When Ge3Sn [P-4m2] (+1% biaxial strain in the (100) plane) is calculated with GFN1-xTB (tight binding), the strain energy per atom is 1.776 meV atom⁻¹ and the mean in-plane stress (negative in compression) is 1.046 GPa.
We ran PET-OMat-S (machine-learned potential) on a sheet of Fe2AsCl (+1.6% uniaxial strain along a shortest lattice vector, other dimensions held) and found that its strain energy per atom is 1.058 meV atom⁻¹ and its uniaxial membrane stress (negative in compression) is 0.687 N/m.
We ran PET-MAD-S 1.6 (machine-learned potential) on B27 titanium monosilicide ((001) in-plane biaxial strain of +0.75%) and found that its strain energy per atom is 1.546 meV atom⁻¹ and its mean in-plane stress (negative in compression) is 2.202 GPa.
When Cd6Se5Te [Cm] (-0.8% biaxial strain in the (100) plane) is calculated with bond-order (force field), the strain energy per atom is 0.925 meV atom⁻¹ and the mean in-plane stress (negative in compression) is -0.652 GPa.
When BeZn₃Te₄ [P3m1, trigonal] ([1-100]–[0001] shear strain: +5.4%) is calculated with PET-OMat-S (machine-learned potential), the strain energy per atom is 5.156 meV atom⁻¹ and the shear stress is 1.117 GPa.
When antimony telluride [R-3m, rhombohedral] (uniaxial [11-20] strain of +1.5%) is calculated with PET-OMat-S+D3(BJ) (machine-learned potential), the strain energy per atom is 0.706 meV atom⁻¹ and the axial stress under uniaxial loading (tensile positive) is 0.433 GPa.
We ran DFT (PBE) on BaFe2Al9 [P6/mmm] (-1.5% biaxial strain in the (0001) plane) and found that its strain energy per atom is 4.047 meV atom⁻¹ and its mean in-plane stress (negative in compression) is -2.462 GPa.
When Pt₂AgCu₅ [Cmmm, orthorhombic] ((010) plane strained biaxially by +1.5%, remaining dimensions unchanged) is calculated with SevenNet-l3i5 (machine-learned potential), the strain energy per atom is 6.360 meV atom⁻¹ and the mean in-plane stress (negative in compression) is 4.785 GPa.